Calculated properties

According to r2SCAN meta-GGA, the AlGa4Mn(110) surface (#140) has an adsorption energy of whole N2 in r2SCAN of -0.20 eV.
According to r2SCAN meta-GGA, the ZrPa2N3(10-10) surface (#194) has an adsorption energy of whole N2 in r2SCAN of -3.89 eV.
According to r2SCAN meta-GGA, the Co2TiScSi2(001) surface (#11) has an adsorption energy of whole N2 in r2SCAN of -1.27 eV.
According to r2SCAN meta-GGA, the Ga2Ru5Hf2(11-20) surface (#164) has an adsorption energy of whole N2 in r2SCAN of -1.11 eV.
According to r2SCAN meta-GGA, the Zn7CuLi24P4(0001) surface (#156) has an adsorption energy of whole N2 in r2SCAN of -1.44 eV.
According to r2SCAN meta-GGA, the (01-111) surface of La2Ir5Ga2 (R-3m) has an adsorption energy of whole N2 in r2SCAN of -0.74 eV.
At the r2SCAN meta-GGA level, the Ir3YB(100) surface (#7) shows an adsorption energy of whole N2 in r2SCAN of -0.85 eV.
At the r2SCAN meta-GGA level, the Nb2ZrN3(10-10) surface (#194) shows an adsorption energy of whole N2 in r2SCAN of -1.83 eV.
According to r2SCAN meta-GGA, the Ti2CaO4(130) surface (#63) has an adsorption energy of whole N2 in r2SCAN of -0.93 eV.
At the r2SCAN meta-GGA level, the (100) surface of CeIr3B (Pm-3m) shows an adsorption energy of whole N2 in r2SCAN of -1.30 eV.
At the r2SCAN meta-GGA level, the (001) surface of Ca3Zn4 (Immm) shows an adsorption energy of whole N2 in r2SCAN of -0.49 eV.